Calculated properties

## La5Sb3 [P63/mcm], (0001) surface
DFT-r2SCAN results
surface energy σ: 0.76 J/m²

## Fe2CoB2 [Cmmm], (010) surface
DFT-r2SCAN results
surface energy σ: 2.71 J/m²

## InSn3Bi [P2_1/m], (101) face
RPBE results
surface energy σ: 0.16 J/m²

## Sr16Rh8Ta7AsO48 [I4/m], (110) surface
DFT-r2SCAN results
remark: may be polar
surface energy σ: 1.42 J/m²

## Sr3WO6 [Cc], (100) surface
DFT-r2SCAN results
surface energy σ: 1.00 J/m²

## BaGaN [Cmcm], (110) surface
DFT-r2SCAN results
surface energy σ: 0.58 J/m²

## CuRhTe4 [P2_1/c], (001) face
DFT-r2SCAN results
surface energy σ: 0.44 J/m²

## Hg27S26Cl [F-43m], (110) face
DFT-r2SCAN results
surface energy σ: 0.24 J/m²

## Nd2Bi [I4/mmm], (110) surface
r2SCAN+rVV10 results
surface energy σ: 1.01 J/m²

## Y12Bi3SbO28 [C2/m], (100) face
DFT-r2SCAN results
surface energy σ: 1.10 J/m²

## Ag3Sn3Se8 [R-3m], (0001) face
r2SCAN+rVV10 results
surface energy σ: 0.26 J/m²

## LiTiIrAl [F-43m], (110) face
DFT-r2SCAN results
surface energy σ: 1.90 J/m²